Q: What does r2SCAN+U give for monoclinic cobalt palladium chloride (CoPdCl₄) (#10)?
A: The magnetic moment per atom is 0.0 μB/atom.

Task: estimate the DFT-HSE06 result for orthorhombic rubidium mercury fluoride (Rb₂HgF₄) (#38).
Answer: magnetic moment per atom 0.0 μB/atom

Task: estimate the DFT-r2SCAN result for PbPSe3 (P21/c).
Answer: magnetic moment per atom 0.0 μB/atom

Q: What does optB86b-vdW give for tetragonal rubidium aluminum iodide (RbAlI₄) (#137)?
A: The magnetic moment per atom is 0.0 μB/atom.

Q: What does r2SCAN+rVV10 give for monoclinic B1 Bi1 K2 S4 (#11)?
A: The magnetic moment per atom is 0.0 μB/atom.

Q: What does r2SCAN+U give for Cr3BO6 (Pnma)?
A: The magnetic moment per atom is 0.0 μB/atom.

Q: What does DFT-r2SCAN give for GdRu4Sn6 (I-42m)?
A: The magnetic moment per atom is 0.6 μB/atom.

Q: What does r2SCAN+U give for MgNi2TeO6 (R3)?
A: The magnetic moment per atom is 0.0 μB/atom.